TiAu2 (space group I4/mmm), +1.2% biaxial strain in the (100) plane / MACE-MPA-0 (machine-learned potential) (remark: without LO-TO splitting) / top optical phonon: 195 cm-1
In2Ga5N7 (space group R3m) / r2SCAN (remark: without LO-TO splitting) / top optical phonon: 731 cm-1
RhCuGa2 (space group I-4m2) / PBEsol (remark: without LO-TO splitting) / top optical phonon: 217 cm-1
LiFeSn2O6 (space group R3) / PBEsol (remark: not the ground state; without LO-TO splitting) / top optical phonon: 630 cm-1